Simulation summary

substitutional Ta on Ni sites at the Σ3 (112)[1-10] STGB in CsCl-structured NiAl, 1.24 solute atoms per nm² / DFT (PBEsol) (remark: not checked against measurements) / segregation energy from the same sort of site in bulk NiAl (negative if bound) (most stable site): -0.79 eV